Calculated properties

[DFT (r2SCAN)] Ba4Zn6F19 (I23): interband part of Im ε(ω) at a photon energy of 0.5 eV = 0.30, interband part of Im ε(ω) at a photon energy of 0.75 eV = 0.84, interband part of Im ε(ω) at a photon energy of 1 eV = 0.34, interband part of Im ε(ω) at a photon energy of 1.25 eV = 0.17, interband part of Im ε(ω) at a photon energy of 1.5 eV = 0.17, interband part of Im ε(ω) at a photon energy of 2 eV = 0.10